[r²SCAN] BaHf4N6 (Cmcm): average Bader volume of Ba = 20.6 Å^3, average Bader volume of Hf = 10.9 Å^3, average Bader volume of N = 14.1 Å^3
[r2SCAN shifted to the HSE06 gap] CsTa(PO4)2 (C2/m): RI (long-wavelength limit) = 1.67, high-frequency dielectric constant ε∞ = 2.77, real part of the complex refractive index at 589 nm = 1.69, long-wavelength birefringence = 0.019, birefringence at 589 nm = 0.022, constringence = 37
[r²SCAN] YGa3 (R-3m): shortest Ga–Ga bond length = 2.61 Å, Y–Ga nearest-neighbor distance = 2.98 Å
[r2SCAN+U] lanthanum iron oxide (Imma): net magnetization = 0.00 μB per atom; vs experimental value: LaFeO3 (orthorhombic perovskite, Pnma): saturation moment per atom 0.0088 μB (single crystal, in a saturating field, weak ferromagnetic moment of canted antiferromagnet, bulk)
[r²SCAN] Sc6Te3SeS2 (C2/m): 4p-projected electron count per Se site in the occupied bands = 4.7, Se 4p-band center vs. EF (occupied states) = -5.19 eV, 3p-projected electron count per S site in the occupied bands = 4.7, S 3p-band center vs. EF (occupied states) = -5.81 eV
[r²SCAN] Ca2NiPtN (P4/mmm): net magnetization = 0.00 μB per atom
[r2SCAN+rVV10] C8H6ClN3O2S4 (P-1): electron density-of-states effective mass = 9.5 m_0, effective density of states at the conduction band edge at 300 K = 7.4e+20 cm⁻³, ΔE to next CB = 0.09 eV, effective mass of a hole (m*h) = 20 m_0, effective hole mass for density of states calculations = 13 m_0, effective density of states at the valence band edge at 300 K = 1.1e+21 cm⁻³
[r²SCAN] Ta5Nb4Fe (P4/mmm): logarithmic volume derivative of the magnetic moment = 2.61, bulk modulus (K) = 187 GPa
[r2SCAN+U] gillespite-type CaCrSi4O10: TN = 0.76 K, T_ord (mean field) = 1.1 K, paramagnetic Curie–Weiss temperature = -1.6 K, total magnon bandwidth W_mag = 0.16 meV, fastest spin-wave speed = 0.087 km s⁻¹, lowest magnon propagation speed = 0.07 km s⁻¹
[r²SCAN] TiMnAu6 (C2/m): volume per atom = 17.0 Å^3/atom
[r²SCAN] Y4ZnSe2S (P2/m): volume per atom = 23.6 Å^3/atom
[r2SCAN shifted to the HSE06 gap] trisodium arsenide (Fm-3m): RI (long-wavelength limit) = 2.82, high-frequency dielectric constant ε∞ = 7.95, real part of the complex refractive index at 589 nm = 3.20, absorption threshold for vertical transitions at α = 1 μm⁻¹ = 0.92 eV, calculated offset of the absorption onset above the band gap = 0.05 eV, absorption threshold for vertical transitions at α = 10 μm⁻¹ = 2.37 eV
[r²SCAN] SrPd5Au7 (Imm2): R at λ = 450 nm = 48 %, R at λ = 550 nm = 52 %, R at λ = 633 nm = 56 %, R at λ = 650 nm = 57 %
[r²SCAN] La3Rh2Ga4 (C2/m): imaginary part of the interband dielectric function at 0.5 eV = 58, imaginary part of the interband dielectric function at 0.75 eV = 49, imaginary part of the interband dielectric function at 1 eV = 39, imaginary part of the interband dielectric function at 1.25 eV = 30, imaginary part of the interband dielectric function at 1.5 eV = 28, imaginary part of the interband dielectric function at 2 eV = 17
[r²SCAN] BaAcAg4 (P6/mmm): average Bader volume of Ba = 30.0 Å^3, average Bader volume of Ac = 27.1 Å^3, average Bader volume of Ag = 28.6 Å^3
[r²SCAN] BaMgAu2Al2 (P-3m1): ΔHf = -0.63 eV atom⁻¹
[r2SCAN+U] iron(III) tellurate (P42/mnm): net magnetization = 0.00 μB per atom
[r2SCAN+U] Ba2CaCoV2F14 (C2/c): average Ba Bader charge = 1.77 e, average Ca Bader charge = 1.70 e, average Co Bader charge = 1.56 e, average V Bader charge = 2.10 e, average F Bader charge = -0.79 e
[r²SCAN] TaNb2Ir (Ama2): shortest Nb–Nb bond length = 2.56 Å, Ta–Nb nearest-neighbor distance = 2.57 Å, Ta–Ir nearest-neighbor distance = 2.87 Å
[r2SCAN+rVV10] Na2Se·5H2O (Cmcm): ΔHf = -1.13 eV atom⁻¹
[r2SCAN+rVV10] CsKPbCl4 (I4mm): electron density-of-states effective mass = 1.1 m_0, effective density of states at the conduction band edge at 300 K = 2.8e+19 cm⁻³, ΔE to next CB = 0.00 eV, effective mass of a hole (m*h) = 0.44 m_0, effective hole mass for density of states calculations = 1.3 m_0, effective density of states at the valence band edge at 300 K = 3.6e+19 cm⁻³
[r2SCAN+U] V(CO3)2 (C2/c): electron effective mass at 22° from [101] = 2.3 m_0, electron effective mass along [010] = 3.6 m_0, electron effective mass at 8° from [10−1] = 11 m_0
[r²SCAN] Ba2PaOsO8 (P-1): volume per atom = 18.6 Å^3/atom
[r2SCAN+rVV10] K3Tm2ScSe6 (C2/m): splitting of the top two valence bands = 0.00 eV